formula  space group  method  remark  result
Rh4AuAl5  P4/mmm, tetragonal  DFT-r2SCAN  metallic, and in good metals electrons carry most of the heat  Pugh ratio (K/G) 2.18; longitudinal sound velocity 5.92 km s⁻¹; transverse sound velocity 3.16 km s⁻¹; average elastic wave velocity vm 3.53 km s⁻¹; Debye temperature 438 K; κL,min 1.2 W/(m·K)
Sr2Au5Ga3  P-4m2, tetragonal  DFT-r2SCAN  -  unscreened Drude plasma frequency ħω_p 4.89 eV; minimum unscreened plasma energy over polarizations 2.50 eV; lowest volume plasmon energy Ep 8.39 eV; −ε1/ε2 at 633 nm 0.71; solar absorptivity of the opaque material 33 %; visible transmittance T_vis at a film thickness of 10 nm 29 %
ScMnSi2  Pbam, orthorhombic  DFT-r2SCAN  -  mean Bader effective charge QB of Sc 1.52 e; mean Bader effective charge QB of Mn 0.05 e; mean Bader effective charge QB of Si -0.78 e
Hf2Fe3Ir  P63/mmc, hexagonal  DFT-r2SCAN  -  mean Bader effective charge QB of Hf 1.47 e; mean Bader effective charge QB of Fe -0.34 e; mean Bader effective charge QB of Ir -1.92 e
Pb2SnS3  Imm2, orthorhombic  r²SCAN+rVV10  -  E_form -0.6 eV atom⁻¹
Mg2NiCu  P4/mmm, tetragonal  DFT-r2SCAN  -  number of electrons in occupied 3d states per Ni atom 9.1; normalized first moment of the occupied Ni 3d projected density of states about EF -1.70 eV; number of electrons in occupied 3d states per Cu atom 9.9; normalized first moment of the occupied Cu 3d projected density of states about EF -3.19 eV
C3Se2Cl4  P21/m, monoclinic  r²SCAN+rVV10  -  electron effective mass 2.70 m_0
BaZn2Al2  I4/mmm  DFT-r2SCAN  -  11 component of the elastic stiffness tensor in Voigt notation 114 GPa; 12 component of the elastic stiffness tensor in Voigt notation 8.5 GPa; 13 component of the elastic stiffness tensor in Voigt notation 39.3 GPa; 33 component of the elastic stiffness tensor in Voigt notation 80.1 GPa; 44 component of the elastic stiffness tensor in Voigt notation 52.6 GPa; 66 component of the elastic stiffness tensor in Voigt notation 29.0 GPa